Computed values

r²SCAN on HSE06 geometries run on aluminum nitride (AlN), Ga_{Al}–Zr_{Al} pair, charge 0, spin 1/2, about Cs symmetry, nucleus: Al with 4 N at 1.87 to 1.92 Å, 3.0 Å from the atom with the most spin finished: ²⁷Al nuclear quadrupole coupling constant (NQCC) = -2.57 MHz, Voronoi spin population of the atom = 0.013 electrons